First-principles data

Task: estimate the r2SCAN meta-GGA result for the (021) surface of CaBi2O5 (space group Pbca).
Answer: E_surf 0.7 J m⁻²

Task: estimate the r2SCAN meta-GGA result for the orthorhombic Rb2HgH4 (111) surface (space group No. 63) (remark: perhaps lowered by a distortion).
Answer: E_surf 0.2 J m⁻²

Q: What does r2SCAN meta-GGA give for the tetragonal LaIrSi3 (110) surface (space group No. 107)?
A: The E_surf is 1.4 J m⁻².

Q: What does r2SCAN meta-GGA give for the half-Heusler HfIrBi (110) surface?
A: The E_surf is 1.5 J m⁻².

Task: estimate the r2SCAN+rVV10 result for a (001) slab of monoclinic (CO2)(TeF6) (space group No. 10).
Answer: E_surf 0.1 J m⁻²

Q: What does r2SCAN meta-GGA give for the trigonal Mn2Co12Ir12B (10-10) surface (space group No. 143)?
A: The E_surf is 2.4 J m⁻².

Task: estimate the r2SCAN+rVV10 result for the monoclinic Sc4Hf9S24 (111) surface (space group No. 12).
Answer: E_surf 0.6 J m⁻²

Task: estimate the r2SCAN meta-GGA result for the orthorhombic Ca7Cu8NiO16 (101) surface (space group No. 25) (remark: may be polar).
Answer: E_surf 1.1 J m⁻²

Task: estimate the GGA-PBEsol result for the monoclinic GeSiB5 (201) surface (space group No. 5).
Answer: E_surf 2.4 J m⁻²

Q: What does r2SCAN meta-GGA give for the (110) surface of BaSrGaTaO6 (space group F-43m)?
A: The E_surf is 1.3 J m⁻².

Q: What does r2SCAN meta-GGA give for the (10-11) surface of PaMnRu2 (space group R-3m)?
A: The E_surf is 1.7 J m⁻².

Task: estimate the r2SCAN meta-GGA result for the (001) surface of K2NbO3F (space group I4mm).
Answer: E_surf 0.2 J m⁻²

Q: What does r2SCAN+rVV10 give for the (110) surface of CdAl2S4 (space group I-42m)?
A: The E_surf is 0.7 J m⁻².

Task: estimate the r2SCAN meta-GGA result for the tetragonal HfCuAu (001) surface (space group No. 129).
Answer: E_surf 1.6 J m⁻²

Experimentally, GaAs (F-43m) has a surface energy of 0.76 J/m² ((110) face, fracture surface energy).
Q: What does r2SCAN meta-GGA give for the SC16 GaAs (210) surface (space group No. 205)?
A: The E_surf is 0.7 J m⁻².

Q: What does r2SCAN+rVV10 give for the (1-10) surface of Zn4GaAl5Se12 (space group P1) (remark: may be polar)?
A: The E_surf is 0.7 J m⁻².

Task: estimate the r2SCAN+rVV10 result for the monoclinic Li3B13N13 (201) surface (space group No. 6).
Answer: E_surf 0.4 J m⁻²

Task: estimate the r2SCAN meta-GGA result for the (001) surface of La3V2N6 (space group I4/mmm).
Answer: E_surf 0.8 J m⁻²

Task: estimate the r2SCAN meta-GGA result for the orthorhombic HfTi2Si6 (021) surface (space group No. 63).
Answer: E_surf 1.7 J m⁻²

Q: What does r2SCAN meta-GGA give for the CuAl2-type Cr2B (112) surface (no spin)?
A: The E_surf is 3.8 J m⁻².

Task: estimate the r2SCAN+rVV10 result for the chalcopyrite BeSiN2 (102) surface (space group No. 122).
Answer: E_surf 3.1 J m⁻²

Q: What does r2SCAN meta-GGA give for the monoclinic Ag5Ga6O12 (10-1) surface (space group No. 11)?
A: The E_surf is 0.8 J m⁻².

Q: What does r2SCAN meta-GGA give for the hexagonal HfTi2Mo3C6 (11-20) surface (space group No. 182)?
A: The E_surf is 2.9 J m⁻².

Q: What does r2SCAN meta-GGA give for the cubic Ti3Cu3O (100) surface (space group No. 227)?
A: The E_surf is 2.1 J m⁻².

Q: What does r2SCAN+rVV10 give for the orthorhombic CsAgHfTe3 (001) surface (space group No. 63)?
A: The E_surf is 0.4 J m⁻².

Q: What does r2SCAN meta-GGA give for the (111) surface of Pd2AuIn (space group I4/mmm)?
A: The E_surf is 1.3 J m⁻².

Q: What does r2SCAN meta-GGA give for the triclinic Sc4Nb4F27 (001) surface (space group No. 2) (another cut) (remark: perhaps lowered by a distortion)?
A: The E_surf is 0.5 J m⁻².

Q: What does r2SCAN meta-GGA give for the (001) surface of (NH4)3NaSn4F12 (space group P1)?
A: The E_surf is 0.2 J m⁻².

Task: estimate the GGA-PBEsol result for the orthorhombic RhPdZnBi (010) surface (space group No. 63).
Answer: E_surf 0.6 J m⁻²

Q: What does GGA-PBEsol give for the cubic CoCu12 (111) surface (space group No. 204)?
A: The E_surf is 1.7 J m⁻².

Q: What does r2SCAN+rVV10 give for the (010) surface of Ir4Si3As2Te3 (space group Pc)?
A: The E_surf is 1.9 J m⁻².

Task: estimate the r2SCAN meta-GGA result for the hexagonal MnTa3O6 (0001) surface (space group No. 182).
Answer: E_surf 0.9 J m⁻²